| compound | system | functional | remark | result |
|---|---|---|---|---|
| V_O–H complex near the a-SiO2/a-InGaZnO4 interface | at a depth of 2.2 Å in amorphous InGaZnO4 from interface 2 | HISS | one site in one model; the passivant doesn't stay bonded at the defect; includes a wider rearrangement of the stack; an unsure charge correction; not checked against measurements | binding energy of H relative to a free H atom (positive if bound), Fermi level at the CBM of amorphous InGaZnO4 2.66 eV |
| N on O's site with added H near the interface of amorphous SiO2 on β-Ga2O3(-201) | 3.1 Å inside β-phase Ga2O3 from interface #1 | HISS | one site in one model; the passivant doesn't stay bonded at the defect; not checked against measurements | E_bind of H (isolated-atom reference, positive = stable against loss of the atom), same charge +1 with and without the atom 4.27 eV; binding energy (positive if bound) relative to a free H atom (Fermi level at the VBM of β-Ga2O3) 5.95 eV |
| Si on Ga's site with added H near the interface of Si3N4 on the polar faces of GaN | distance from interface 1 0.8 Å, within GaN, (0001) Ga-face in contact with Si3N4 | HISS | one site in one model; not checked against measurements | E_bind of H (isolated-atom reference, positive = stable against loss of the atom), same charge +1 with and without the atom 0.80 eV; E_bind of H (isolated-atom reference, positive = stable against loss of the atom), same charge 0 with and without the atom 3.00 eV; energy gain on capture of a neutral H atom from vacuum (Fermi level at the GaN conduction-band minimum, positive if exothermic) 2.94 eV |
| O dangling bond (backed by one Al) with added H near the interface of amorphous Al2O3 on monolayer MoS2 | at a depth of 0.3 Å in amorphous Al2O3 from interface 2 | HSE06+D3(BJ) | one site in one model; includes a wider rearrangement of the stack; a lower structure may be missing; not checked against measurements | E_b (>0 bound, free H atom reference) at midgap E_F in ML MoS2 4.25 eV |
| O on N's site with added H near the interface of Al2SiO5 on GaN(0001) | distance from interface 1 4.1 Å, within GaN, (0001) Ga-face in contact with Al2SiO5 | DFT-r2SCAN | one site in one model; not checked against measurements | E_bind of H (isolated-atom reference, positive = stable against loss of the atom), same charge +1 with and without the atom -0.20 eV; energy gain on capture of a neutral H atom from vacuum (Fermi level at the GaN conduction-band minimum, positive if exothermic) 1.44 eV |
| B_C–H complex near the SiO2/4H-SiC(11-20) interface | 2.2 Å deep in the 4H-SiC, measured from interface 1 | DFT-r2SCAN | one site in one model; includes a wider rearrangement of the stack; not checked against measurements | E_bind of H (isolated-atom reference, positive = stable against loss of the atom), same charge +1 with and without the atom 2.41 eV; E_bind of H (isolated-atom reference, positive = stable against loss of the atom), same charge 0 with and without the atom 3.14 eV; hydrogen binding energy referenced to the isolated atom (ε_F = E_VBM of 4H-SiC, positive if favorable) 2.41 eV |
| carbon on the oxygen site with added hydrogen near the interface of a-HfO2 on a-InGaZnO4 | at a depth of 6.7 Å in amorphous InGaZnO4 from interface 1 | DFT-r2SCAN | one site in one model; includes a wider rearrangement of the stack; the passivant doesn't stay bonded at the defect; not checked against measurements | E_bind of H (isolated-atom reference, positive = stable against loss of the atom), same charge +2 with and without the atom 2.81 eV |
| nitrogen on the oxygen site with added hydrogen near the interface of a-Al2O3 on a-InGaZnO4 | at a depth of 6.5 Å in amorphous InGaZnO4 from interface 1 | DFT-r2SCAN | one site in one model; includes a wider rearrangement of the stack; its depth differs with its charge; not checked against measurements | E_bind of H (isolated-atom reference, positive = stable against loss of the atom), same charge +1 with and without the atom 2.53 eV |